First-principles data

## CHCCHCCCHCO adsorbed on Ru(10-11)
rev-vdW-DF2 results
net atoms-in-molecules (AIM) charge of the adsorbate: -1.53 e
work-function difference between the surface with and without the adsorbate, one adsorbate per 0.93 nm²: -0.58 eV
harmonic ν_max of the adsorbate: 3030 cm^-1

## CHOH adsorbed on Mo(110) precovered with 7.1 F per nm², 1.12 nm² cell
rev-vdW-DF2 results
remark: the layer rearranges into a higher form than its reference, and a lower one may exist
net atoms-in-molecules (AIM) charge of the adsorbate: -0.76 e
adsorption-induced work function shift Δφ: -0.71 eV
harmonic ν_max of the adsorbate: 3499 cm^-1